GGA-PBE run on cubic perovskite SrNbO₃, uniaxial strain ∥ [110]: -0.5% finished: lowest optical-branch frequency at the BZ center (negative for an imaginary mode) = 82.55 cm-1
CHGNet 0.3.0 (machine-learned potential) run on ordered MoS₀.₅Se₁.₅, 2D sheet, both in-plane lattice constants changed by +2.25% finished: lowest optical-branch frequency at the BZ center (negative for an imaginary mode) = 93.87 cm-1
GGA-PBEsol run on trigonal BaAuInAs₂ (#156), uniaxial strain ∥ [0001]: -1.5% finished: lowest optical-branch frequency at the BZ center (negative for an imaginary mode) = 38.56 cm-1
WC run on wurtzite Si₀.₅Ge₀.₅ finished: lowest optical-branch frequency at the BZ center (negative for an imaginary mode) = 65.54 cm-1
r²SCAN run on orthorhombic LaScO₃ (#62) finished: lowest optical-branch frequency at the BZ center (negative for an imaginary mode) = 91.58 cm-1
GGA-PBE run on tetragonal InGa₃Al₂N₆ (#115), ε_biax = -1.5% in the (110) plane finished: lowest optical-branch frequency at the BZ center (negative for an imaginary mode) = 92.30 cm-1
PET-OMAD-S (machine-learned potential) run on GeSe, 2D sheet finished: lowest optical-branch frequency at the BZ center (negative for an imaginary mode) = 73.27 cm-1
EAM (force field) run on tetragonal CoAg₃Cu₂ (#99) finished: lowest optical-branch frequency at the BZ center (negative for an imaginary mode) = 69.26 cm-1
MACE-MPA-0 (machine-learned potential) run on monoclinic W₄Nb₃ (#12) finished: lowest optical-branch frequency at the BZ center (negative for an imaginary mode) = 137.1 cm-1
r²SCAN run on monoclinic ordered TiSi₀.₅Ge₀.₅ (#12), ε_biax = +2.4% in the (001) plane finished: lowest optical-branch frequency at the BZ center (negative for an imaginary mode) = 82.10 cm-1
LDA run on VS₂, 2D sheet finished: lowest optical-branch frequency at the BZ center (negative for an imaginary mode) = 251.4 cm-1
GGA-PBEsol run on δ′-NbN, +2.4% [0001] uniaxial strain, lateral dimensions fixed finished: lowest optical-branch frequency at the BZ center (negative for an imaginary mode) = 171.2 cm-1
PET-OMat-S (machine-learned potential) run on orthorhombic SiTeO₄ (#65) finished: lowest optical-branch frequency at the BZ center (negative for an imaginary mode) = -100.1 cm-1
MACE-MPA-0 (machine-learned potential) run on tetragonal CoFe₂Ni (#123) finished: lowest optical-branch frequency at the BZ center (negative for an imaginary mode) = 137.2 cm-1
GGA-PBEsol run on ordered W₀.₅Mo₀.₅Te₂, 2D sheet finished: lowest optical-branch frequency at the BZ center (negative for an imaginary mode) = 73.90 cm-1
PET-OMat-S (machine-learned potential) run on ZrIrCo5Ge6 (Cmm2) finished: lowest optical-branch frequency at the BZ center (negative for an imaginary mode) = -117.9 cm-1
EAM (force field) run on tetragonal Fe₂Co₅ (#139) finished: lowest optical-branch frequency at the BZ center (negative for an imaginary mode) = 87.64 cm-1
PET-OMAD-S+D3(BJ) (machine-learned potential) run on monoclinic Ag₂CO₃ finished: lowest optical-branch frequency at the BZ center (negative for an imaginary mode) = 16.80 cm-1
PET-OMAD-S (machine-learned potential) run on trigonal ordered Al₀.₅Ga₀.₅N (#156) finished: lowest optical-branch frequency at the BZ center (negative for an imaginary mode) = 173.7 cm-1
MACE-MPA-0 (machine-learned potential) run on trigonal NbSiC₂ (#156) finished: lowest optical-branch frequency at the BZ center (negative for an imaginary mode) = -34.86 cm-1
PBE+D3(BJ) run on tetragonal ZnSnO₂ (#99) finished: lowest optical-branch frequency at the BZ center (negative for an imaginary mode) = 144.5 cm-1, average high-frequency dielectric constant = 6.142, polarization-averaged long-wavelength refractive index = 2.478
EAM (force field) run on tetragonal Ti₂Ag (#139), uniaxial strain ∥ [110]: -1.5% finished: lowest optical-branch frequency at the BZ center (negative for an imaginary mode) = 105.5 cm-1
GFN1-xTB (tight binding) run on Ru, ε_biax = -2.4% in the (10-10) plane finished: lowest optical-branch frequency at the BZ center (negative for an imaginary mode) = 171.6 cm-1
GGA-PBE run on Si2GeO6 (C2), -0.8% biaxial strain in the (010) plane finished: lowest optical-branch frequency at the BZ center (negative for an imaginary mode) = 117.2 cm-1
PET-OMAD-S+D3(BJ) (machine-learned potential) run on Sb2Te3 (R-3m) finished: lowest optical-branch frequency at the BZ center (negative for an imaginary mode) = 57.82 cm-1
LDA run on 1T-SnSe2 (P-3m1), +1.8% shear strain between [1-100] and [0001] finished: lowest optical-branch frequency at the BZ center (negative for an imaginary mode) = 129.8 cm-1
GGA-PBEsol run on orthorhombic Al₃PAs₂ (#36), uniaxial strain ∥ [010]: +1.5% finished: lowest optical-branch frequency at the BZ center (negative for an imaginary mode) = 74.00 cm-1, average high-frequency dielectric constant = 9.188, polarization-averaged long-wavelength refractive index = 3.031
GGA-PBE run on CaMg2Sb2 (P-3m1), -1% uniaxial strain along [11-20] finished: lowest optical-branch frequency at the BZ center (negative for an imaginary mode) = 75.18 cm-1, average high-frequency dielectric constant = 10.66, polarization-averaged long-wavelength refractive index = 3.265
GGA-PBEsol run on rhombohedral B₅P₃As₂ (#160), uniaxial strain ∥ [0001]: +1.5% finished: lowest optical-branch frequency at the BZ center (negative for an imaginary mode) = 105.1 cm-1, average high-frequency dielectric constant = 9.605, polarization-averaged long-wavelength refractive index = 3.099, birefringence Δn (ne − no) = 0.053
GGA-PBEsol run on orthorhombic ordered Cd₀.₂₅Zn₀.₇₅O (#38) finished: lowest optical-branch frequency at the BZ center (negative for an imaginary mode) = 33.48 cm-1
GGA-PBE run on tetragonal ordered Hf₀.₂Zr₀.₈O₂ (#87), ε_biax = +1.5% in the (100) plane finished: lowest optical-branch frequency at the BZ center (negative for an imaginary mode) = 63.91 cm-1
GGA-PBEsol run on CuPt-ordered InGaSb2 (R3m) finished: lowest optical-branch frequency at the BZ center (negative for an imaginary mode) = 34.73 cm-1